We ran r2SCAN+U on CmTiMoO6 (Pna21) and found that its computed band gap is 1.2 eV.